According to MACE-MPA-0 (machine-learned potential), monoclinic ScCu3In2O6 in C2/m (+1.2% biaxial strain in the (001) plane) has a V/N of 14 Å³ per atom.
At the PBE level, tetragonal Bi2FeAlO6 in P4/mmm (at 3 GPa) shows a V/N of 11 Å³ per atom.
At the PBE level, hexagonal CaZn9Co2 in P6/mmm shows a theoretical E_gap of 0.0 eV.
According to TPSS, cubic HfWC2 in Fd-3m (remark: doubtful: it includes the strain energy of another functional's geometry) has a ΔHf of -0.6 eV atom⁻¹.
According to PBE, monoclinic SnSi3O8 in P2/m has a crystal density of 5.035 g/cm³, a mean nearest-neighbor separation of 1.828 Å, an a of 4.352 Å, a b-axis length of 2.833 Å, a unit-cell parameter c of 8.854 Å and an interaxial angle β in the conventional cell of 90.35 deg.
At the r2SCAN level, ThPdSn in F-43m (on the lattice of ThNiSn) (remark: without LO-TO splitting) shows a maximum zone-center phonon frequency (no LO-TO splitting) of 163 cm^-1.
At the HSE06 level, rhombohedral Al2PAs in R3m shows a theoretical direct band gap of 2.924 eV.
At the PBE level, rhombohedral K4ZnAsP in R3m (+1.5% uniaxial strain along [11-20]) shows an effective mass of electrons of 0.26 m₀.